PtC4O2N2H10Cl2 (P-1), Ir_Pt center; r²SCAN+rVV10, against HSE06's band edges; deepest defect level measured from the nearest band edge: 1.50 eV; donor CTL below the CB minimum: 3.09 eV; acceptor CTL w.r.t. VBM: 2.78 eV